First-principles data

Formula, Space group, System, Method, Average isomer shift relative to InSb [mm/s]
La6BiSb3As2, "C2/m, no. 12", 121Sb Mössbauer spectrum, r²SCAN+rVV10, 1.03
Ti4GeSb7, "Pm, no. 6", 121Sb Mössbauer spectrum, r2SCAN, -0.24
CaMgAu2Sb2, "Pm, no. 6", 121Sb Mössbauer spectrum, r2SCAN, 0.42
KBaInSb2, "C2/m, no. 12", 121Sb Mössbauer spectrum, r²SCAN+rVV10, 0.48
Na2BaPbSb2, "Pmc2_1, no. 26", 121Sb Mössbauer spectrum, r²SCAN+rVV10, 0.21
La8Bi3Sb3, "C2, no. 5", 121Sb Mössbauer spectrum, r²SCAN+rVV10, 1.27
YZn3Sb3, "P6_3/mmc, no. 194", 121Sb Mössbauer spectrum, r²SCAN+rVV10, 1.50